First-principles data

- aqueous [MoOCl(OH)3(H2O)]⁻, distorted octahedral, doublet: ωB97M-V/SMD//B3LYP-D4 with no outer waters N_α − N_β on Mo 0.98